According to r2SCAN+rVV10, a Si dangling bond (backed by three Si, a centre of the Pb family) near the interface of SiO2 on Si(110) (0.9 Å into the Si from interface 1, total charge 0, reaction: Si• + NH3 → Si-NH2 + H) (remark: one path at one site in one model; the bonds that change differ from those named; the released atom ends up bonded, not free; not checked against measurements) has an apparent activation energy relative to the separated neutral dangling bond and gas-phase NH3 of 0.41 eV.